Computed values

formula; space group; system; functional; remark; surface energy [J/m²]
CuAu-I ordered InGaAs2(001) surface; -; -; r2SCAN+rVV10; -; 0.90
ZrRhCu2(001) surface; #139; -; r2SCAN+rVV10; -; 2.27
ZnAlSbTe(01-15) surface; #160; -; r²SCAN; may be polar; 0.67
Pd5Te; C2/m; (110) surface; r2SCAN+rVV10; -; 1.41